First-principles data

the reaction IrCp(CO)2* + O* → Ir(CO)2* + cyclo[CH(O)CHCHCHCH]* on Ir(100) | harmonic transition-state theory on optB88-vdW//rev-vdW-DF2 (remark: the same calculation in rev-vdW-DF2 missed its lab check on barriers; a much lower path may exist) | 300 °C reverse rate constant per site at unit coverages, log10(k/s⁻¹) 1.8
reaction HCOOH* → HCO* + OH* on Ru(0001) precovered with 2.9 tmm per nm², 1.02 nm² cell, tmm: trimethylenemethane | harmonic transition-state theory on RPBE//rev-vdW-DF2 (remark: an adsorbed state may be short-lived) | 300 °C reverse rate constant per site at unit coverages, log10(k/s⁻¹) 9.3